Calculated properties

[ωB97M-V with measured sublimation enthalpies] reaction Rh(CH2CHCHCH2)Cp(g) + 19 O3(g) → Rh(s) + 9 CO2(g) + 9/2 H2(g) + 19 O2(g) + H2O(g) (remark: this method missed its lab check): ΔH_298K for the reaction = -77.21 eV
[ωB97M(2) with measured sublimation enthalpies] the reaction RuCp2(g) + 25 O3(g) → Ru(s) + 10 CO2(g) + 25 O2(g) + 5 H2O(g) (remark: the same calculation in ωB97M-V missed its lab check): ΔH_298K for the reaction = -100.66 eV